Computed values

| Crystal | Symmetry | Case | Functional | Calculated band gap [eV] |
|---|---|---|---|---|
| ordered InGa$_{0.5}$Al$_{1.5}$PN$_{2}$ | #1 | (001) in-plane biaxial strain of +3.6% | HSE06@PBE | 1.78 |